DFT results

DFT-LDA gives In2GaAlSb4 in Fmm2 ((001) biaxial strain, ε = +0.75%) a computed band gap of 0.00 eV.
WC gives CoPb2TeO6 in Fm-3m (remark: not the ground state) a computed band gap of 0.00 eV.
HSE06 hybrid DFT predicts that hexagonal K3Sb has a computed band gap of 0.99 eV. In experiments on it, the band gap is 1.1 eV (α).
HSE06 hybrid DFT predicts that ScBN2 in P-3m1 has a computed band gap of 0.00 eV.
DFT-LDA gives Ni4AuCuSn2 in R-3m a computed band gap of 0.00 eV.
DFT (PBEsol) gives NbTi3Ge4 in Pmmm a computed band gap of 0.00 eV.
DFT-LDA gives Tl2TaNbO6 in P4/mmm (+3% strain applied along the [110] axis) (remark: doubtful: so small a gap may close between the k-points) a computed band gap of 0.03 eV.
DFT (PBEsol) predicts that ZrSn2PtSe8 in C2/m (remark: doubtful: the gap is so narrow that the bands may be crossed or inverted) has a computed band gap of 0.03 eV.
DFT (PBE) gives Sn3GeSi2N8 in Pm ((001) biaxial strain, ε = -2.25%) a computed band gap of 1.02 eV.
HSE06@PBE predicts that Ge2Sb2S5 in Cm (+0.8% strain applied along the [001] axis) (remark: doubtful: the cells may differ in a second way, such as a distortion that only some of them made, so their differences needn't come from the stated change) has a computed band gap of 0.62 eV.
GW (G0W0@PBE) predicts that Pb2SnTiO6 in R3m has a computed band gap of 3.64 eV.
DFT (PBEsol) gives GeSi3O8 in Cmmm (shear strain of +3.38% between the [010] and [001] directions) a computed band gap of 3.85 eV.
r2SCAN+rVV10 predicts that Ti2AgIn in P4mm (+2% uniaxial strain along [100]) has a computed band gap of 0.00 eV.
PBE0 predicts that RbAsF6 in R-3 (in the KAsF6 lattice) has a computed band gap of 8.20 eV.
HSE06@PBE gives NaLiY2Se4 in Cm (in the NaLiY2S4 lattice) a computed band gap of 1.87 eV.
DFT (PBE) predicts that Sr2HfZrO6 in P4/mbm (-1.2% biaxial strain in the (001) plane) has a computed band gap of 3.89 eV.
DFT-LDA gives Al3PAs2 in C222 a computed band gap of 1.23 eV.
DFT (PBE) gives GeBiSbSe4 in I-4m2 (P = 1.5 GPa) a computed band gap of 0.00 eV.
vdW-DF-cx gives VNbS2Se2 in P3m1 (in the MoNbS2Se2 lattice) a computed band gap of 0.00 eV.
HSE06@PBE gives a 2D sheet of Hf3S5Se a computed band gap of 1.81 eV.
DFT (PBEsol) gives K4PtNi in R-3m (+1% strain applied along the [1-100] axis) a computed band gap of 0.00 eV.
DFT (PBE) gives K2Mn2O3 in P21/c (-2.25% biaxial strain in the (100) plane) a computed band gap of 0.00 eV.
r2SCAN meta-GGA gives MoWN2 in P4/mmm a computed band gap of 0.00 eV.
rSCAN predicts that Mg2SnTiO6 in P4/mmm has a computed band gap of 1.61 eV.